| Formula | Case | Functional | Remark | Electronic reaction energy ΔEr [eV] | Free energy of reaction, ΔGr, at 200 °C and a partial pressure of 1 bar for each gas [eV] | Free energy of reaction, ΔGr, at 300 °C and a partial pressure of 1 bar for each gas [eV] | Free energy of reaction, ΔGr, at 400 °C and a partial pressure of 1 bar for each gas [eV] |
|---|---|---|---|---|---|---|---|
| reaction Ru(dmbd)(CO)3(g) + 3 [AlH(CH3)2]2(g) → RuAl6(s) + dmbd(g) + 3 CO(g) + 6 CH3(g) + 6 CH4(g) | dmbd: 2,3-dimethylbutadiene | optB88-vdW//rev-vdW-DF2 | this method missed its lab check, putting depositions too far uphill | 9.95 | 2.27 | 0.76 | -0.72 |